Calculated properties

rhombohedral TlTi2C (R-3m, rhombohedral) | Ziman's formula (on r2SCAN's electron-phonon coupling, with PBEsol's spin-orbit correction) | temperature coefficient of the phonon-limited resistivity at 300 K (r2SCAN, with any spin-orbit correction) 0.416 % per K
tetragonal ReWV2 (P4_2/mmc, tetragonal) | Ziman's formula (on r2SCAN's electron-phonon coupling, with PBEsol's spin-orbit correction) | temperature coefficient of the phonon-limited resistivity at 300 K (r2SCAN, with any spin-orbit correction) 0.385 % per K
trigonal Th3BiTe2 (P-3m1, trigonal), spin-orbit: if heavy | Ziman's formula (on r2SCAN's electron-phonon coupling, with PBEsol's spin-orbit correction) | temperature coefficient of the phonon-limited resistivity at 300 K (r2SCAN, with any spin-orbit correction) 0.344 % per K
orthorhombic TaScB4 (Immm, orthorhombic), spin-orbit: if heavy | Ziman's formula (on r2SCAN's electron-phonon coupling, with PBEsol's spin-orbit correction) | temperature coefficient of the phonon-limited resistivity at 300 K (r2SCAN, with any spin-orbit correction) 0.500 % per K
HfTiC2 (R-3m) | Ziman's formula (on r2SCAN's electron-phonon coupling, with PBEsol's spin-orbit correction) | temperature coefficient of the phonon-limited resistivity at 300 K (r2SCAN, with any spin-orbit correction) 0.518 % per K
tetragonal TiHfSi2Te2 (P4mm, tetragonal), spin-orbit: if heavy | Ziman's formula (on r2SCAN's electron-phonon coupling, with PBEsol's spin-orbit correction) | temperature coefficient of the phonon-limited resistivity at 300 K (r2SCAN, with any spin-orbit correction) 0.399 % per K
rhombohedral BiY4CsTe4 (R3m, rhombohedral), spin-orbit: if heavy | Ziman's formula (on r2SCAN's electron-phonon coupling, with PBEsol's spin-orbit correction) | temperature coefficient of the phonon-limited resistivity at 300 K (r2SCAN, with any spin-orbit correction) 0.346 % per K
Lu2TlC (R-3m), spin-orbit: if heavy | Ziman's formula (on r2SCAN's electron-phonon coupling, with PBEsol's spin-orbit correction) | temperature coefficient of the phonon-limited resistivity at 300 K (r2SCAN, with any spin-orbit correction) 0.354 % per K
mitrofanovite Pt3Te4 (R-3m, rhombohedral) | Ziman's formula (on r2SCAN's electron-phonon coupling, with PBEsol's spin-orbit correction) | temperature coefficient of the phonon-limited resistivity at 300 K (r2SCAN, with any spin-orbit correction) 0.348 % per K
tetragonal Cu2BaKSb2 (P4mm, tetragonal) | Ziman's formula (on r2SCAN's electron-phonon coupling, with PBEsol's spin-orbit correction) | temperature coefficient of the phonon-limited resistivity at 300 K (r2SCAN, with any spin-orbit correction) 0.342 % per K
rhombohedral Th3LaC2N2 (R-3m, rhombohedral), spin-orbit: if heavy | Ziman's formula (on r2SCAN's electron-phonon coupling, with PBEsol's spin-orbit correction) | temperature coefficient of the phonon-limited resistivity at 300 K (r2SCAN, with any spin-orbit correction) 0.412 % per K
orthorhombic Ti2BaGe2Te3 (Cmcm, orthorhombic), spin-orbit: if heavy | Ziman's formula (on r2SCAN's electron-phonon coupling, with PBEsol's spin-orbit correction) | temperature coefficient of the phonon-limited resistivity at 300 K (r2SCAN, with any spin-orbit correction) 0.378 % per K